Computed values

Compound & Case & Method & Remark & Result \\
\hline
single In adatom on a freestanding 1T-SnSe$_{2}$ monolayer & - & r²SCAN+rVV10 with spin–orbit coupling & such values missed their lab check & transition level above valence band (+2/+1) -0.78 eV; transition level below conduction band (+2/+1) 1.86 eV; transition level relative to the vacuum level (+2/+1) -7.08 eV \\
aluminum nitride (AlN) & $\mathrm{N_{i}}$, total magnetic moment 1 μB for q = 0 and 0 μB for q = -1 & HSE06 & - & transition level above valence band (0/-1) 2.70 eV; transition level below conduction band (0/-1) 2.89 eV \\